AgGa in Pm-3m, no. 221; LAK; DOS within ~0.2 eV of EF 0.360 states/eV per atom; mean Fermi speed 12.31 10⁵ m/s
KO3Br in R3m, no. 160; PBE; electron effective mass m* 0.86 m₀